β-Si3N4, C incorporated on the N sublattice, uncharged defect, N sublattice (2c, on the C3 axis), 1 electron unpaired / HSE / C–Si distance to the 3 nearest Si neighbors: 1.81 Å / C–Si bond-stretching force constant (3 nearest Si neighbours): 17.1 eV/Å²